Computed values

We ran HSE06 on interstitial N in HfO2 (Pca21) (remark: a lower state may be missing; a charge may not be stable; the host's gap may be too narrow; this method missed its lab check) and found that its transition level ε(2+/3+) measured from the VBM is 1.43 eV, its transition level ε(2+/3+) measured down from the CBM is 4.64 eV, its transition level ε(+/2+) measured from the VBM is 1.45 eV and its transition level ε(+/2+) measured down from the CBM is 4.62 eV.